| crystal | symmetry | system | theory | remark | maximum S²σ/τ at 300 K [×10¹⁰ W/(m K² s)] | maximum S²σ/τ at 600 K [×10¹⁰ W/(m K² s)] | maximum S²σ/τ at 900 K [×10¹⁰ W/(m K² s)] |
|---|---|---|---|---|---|---|---|
| AuScSnTe3 | P21/m | holes in the valence band | r2SCAN + spin-orbit coupling | The undoped crystal's own electrons and holes change the coefficient by 10 μV/K or more up to 10¹⁹ per cm³ at 600 K and up to 10²⁰ at 900 K, and the second set's often at heavier doping and lower temperature too. Those values hang on the gap, and on giving electrons and holes the same relaxation time. r2SCAN usually makes a gap too narrow. HSE06 gives these bands a gap of 0.54 eV | 13 | 25 | 32 |